First-principles data

When a neutral Cu antisite on the Rh site (CuRh) (4-fold site) in CuRh₅Sc₂B₂ (space group #127) (40-atom cell, from the pure elements) is calculated with PET-MAD-S 1.6 (machine-learned potential), the formation energy is 1.2 eV.
When a neutral Al-on-Ga antisite (site 2 of 2) in GaAlP2 (space group Pmm2) (48-atom cell, from the pure elements) is calculated with HSE06 hybrid DFT, the formation energy is -0.4 eV.
When the neutral F interstitial (Fᵢ) in SnGe₂ (space group #25) (24-atom cell, Sn-rich) is calculated with DFT-LDA, the formation energy is -2.4 eV.
When a neutral vacancy on the O sublattice (VO) in Sc₈C₃O (space group #166) (48-atom cell, from the pure elements) is calculated with DFT (PBEsol), the formation energy is 6.8 eV.
We ran r2SCAN meta-GGA on a neutral Ti vacancy (11-fold site) in Ti6CoSe2 (space group P31m) (27-atom cell, from the pure elements) and found that its formation energy is 1.7 eV.
We ran rVV10 on a neutral native Se interstitial (Seᵢ) in ordered WSe₁.₅Te₀.₅ (space group #25) (24-atom cell, from the pure elements) and found that its formation energy is 2.9 eV.
We ran PET-OMat-S (machine-learned potential) on a neutral vacancy on the Ni sublattice (VNi) (site 3 of 3) in ZnNi₄Y₂As₃ (space group #115) (30-atom cell, from the pure elements) and found that its formation energy is 0.6 eV.
When a neutral vacancy on the Zn sublattice (VZn) (12-fold site) in Zn₅YMg₇ (space group #8) (26-atom cell, from the pure elements) is calculated with HSE06 hybrid DFT (remark: doubtful: it includes the strain energy of another functional's geometry), the formation energy is 1.3 eV.
When a neutral vacancy on the Ge sublattice (VGe) (next to 4 Cu and 4 Ta) in CuTaGe₂ (space group #129) (32-atom cell, from the pure elements) is calculated with PET-MAD-S 1.6 (machine-learned potential), the formation energy is 1.7 eV.
We ran SCAN+rVV10 on a neutral vacancy on the N sublattice (VN) (next to 3 Al and 1 In) in AlIn₂N₃ (space group #186) (48-atom cell, from the pure elements) (remark: doubtful: it includes the strain energy of another functional's geometry) and found that its formation energy is 4.0 eV.
We ran r2SCAN meta-GGA on a neutral Ru antisite on the Ti site (RuTi) in RuMoTaTi (space group #216) (32-atom cell, from the pure elements) and found that its formation energy is 1.1 eV.
When a neutral vacancy on the Ni sublattice (VNi) in AlCuNiNb (space group #216) (32-atom cell, from the pure elements) is calculated with r2SCAN+rVV10, the formation energy is 1.6 eV.
When a neutral Ge vacancy (site 1 of 2) in Y6Ge3Se2Te (space group C2/m) (36-atom cell, from the pure elements) is calculated with DFT (PBEsol), the formation energy is 2.1 eV.
We ran DFT (PBEsol) on a neutral W antisite on the Nb site (WNb) in W₂NbZrN₄ (space group #187) (32-atom cell, from the pure elements) (remark: doubtful) and found that its formation energy is 2.4 eV.
When a neutral vacancy on the Pb sublattice (VPb) (site 3 of 3) in ordered PbSe₀.₂₅Te₀.₇₅ (space group #47) (32-atom cell, from the pure elements) is calculated with vdW-DF2 (remark: doubtful: it includes the strain energy of another functional's geometry), the formation energy is 1.6 eV.
We ran SCAN+rVV10 on a neutral Cr antisite on the Nb site (CrNb) in MnCrNb₂ (space group #123) (32-atom cell, from the pure elements) (remark: doubtful: it includes the strain energy of another functional's geometry) and found that its formation energy is 1.2 eV.